Calculated properties

| Crystal | Case | Method | Remark | Distance from the Ca atom to its nearest neighbour, O (charge +1) [Å] | Displacement of the Ca atom from the lattice site (charge +1) [Å] | Distance from the Ca atom to its nearest neighbour, O (charge -1) [Å] | Displacement of the Ca atom from the lattice site (charge -1) [Å] | Distance from the Ca atom to its nearest neighbour, O (charge -2) [Å] | Displacement of the Ca atom from the lattice site (charge -2) [Å] |
|---|---|---|---|---|---|---|---|---|---|
| zircon-type ZrSiO₄ | calcium dopant on a silicon site (CaSi) | r²SCAN | this charge state isn't settled | 2.07 | 1.36 | 2.03 | 0.70 | 2.04 | 0.73 |